| compound | space group | system | theory | result |
|---|---|---|---|---|
| Y2C electride | - | - | r2SCAN+rVV10 | density 4.58 g cm⁻³; energy relative to the most stable decomposition products -66 meV/atom; cohesive energy of the solid 5.89 eV/atom; electronic density of states at the Fermi level N(EF) 0.41 per eV per atom |
| CaNd3Pt8 | R3m | - | r²SCAN | ΔHf -1.1 eV/atom |
| Tl2SnO3 | Pnma | - | r²SCAN | density 9.10 g cm⁻³; energy relative to the most stable decomposition products -27 meV/atom; cohesive energy of the solid 3.95 eV/atom |
| Ag2SiSe3 | Cmc21 | - | DD-r2SCANH with spin-orbit coupling | DD-r2SCANH minimum direct gap minus fundamental gap 0.30 eV |
| Li2FeI4 | Pnma | - | HSE06 | theoretical direct band gap 3.16 eV |
| Rb3InS3 | C2/m | - | HSE06 | magnetic moment 0.0 μB per atom |
| Cu2CdSnSe2S2 | C2 | neutral missing Cu atom (VCu) | r²SCAN | change in net magnetic moment per vacancy 0.00 Bohr magnetons |
| SmFe2Al | Pmma | - | r²SCAN | cell volume per atom 18 A^3/atom |
| AgZnGaTe3 | I-42d | - | HSE06 | cell volume per atom 30 A^3/atom |
| Mn2Ga3 | P4/m | - | r²SCAN | ΔHf -0.2 eV/atom |
| Sc6S5 | C2/m | - | r²SCAN | cell volume per atom 19 A^3/atom |
| BeHgGe2P4 | I-4 | - | r²SCAN | cell volume per atom 20 A^3/atom |
| Mg2BiN | R-3m | - | HSE06 | theoretical bandgap 0.0 eV |
| Ba2GaN | Pnma | - | r²SCAN | density 5.13 g cm⁻³; energy relative to the most stable decomposition products 23 meV/atom; cohesive energy of the solid 3.53 eV/atom; electronic density of states at the Fermi level N(EF) 0.39 per eV per atom |
| PtSeS | P3m1 | - | r2SCAN+rVV10 | magnetic moment 0.0 μB per atom |
| Ga7Te10 | R32 | Ta-on-Te substitution (TaTe) | r2SCAN+rVV10, against HSE06's band edges | donor depth below Ec 0.96 eV; EA − EV 0.62 eV; deepest defect transition level, from the nearer of the VBM and CBM 0.62 eV |